Simulation summary

| Formula | Symmetry | System | Method | Remark | Surface formation energy [J/m2] |
|---|---|---|---|---|---|
| Mg<sub>5</sub>AgIn<sub>4</sub> | No. 123 | (110) facet, thickness t = 9.2 Å | PET-OMat-S (machine-learned potential) | - | 0.54 |
| Ti<sub>3</sub>Ir<sub>2</sub>CuGaAl<sub>2</sub> | No. 38 | (010) facet, thickness t = 6.2 Å | HSE06 hybrid DFT | doubtful: it includes the strain energy of another functional's geometry | 2.56 |
| Sc<sub>4</sub>AsSe<sub>4</sub> | No. 87 | (110) facet, thickness t = 18.0 Å | DFT (PBEsol) | - | 0.99 |
| IrAl<sub>3</sub> | No. 136 | (100) facet, thickness t = 9.8 Å | DFT (PBEsol) | - | 2.03 |
| ScSb | No. 194 | (11-20) facet, thickness t = 10.2 Å | WC | doubtful: it includes the strain energy of another functional's geometry | 1.20 |
| Cu2SiSe3 | Imm2 | (100) surface, 11.7 Å film | vdW-DF3-opt1 | doubtful: it includes the strain energy of another functional's geometry | 0.35 |
| MgNb<sub>2</sub>Ir<sub>3</sub> | No. 123 | (110) facet, thickness t = 4.1 Å | DFT (PBEsol) | - | 2.32 |
| Sr<sub>2</sub>P<sub>2</sub>O<sub>7</sub> | No. 12 | (110) facet, thickness t = 11.4 Å | HSE12s | doubtful: it includes the strain energy of another functional's geometry | 0.52 |